trigonal InGaSeTe (P-3m1)
functional: PBE+D3(BJ)
lattice constant a: 4.034 Å
lattice constant c: 16.69 Å
density: 5.522 g/cm³
mean distance to the nearest neighbour: 2.633 Å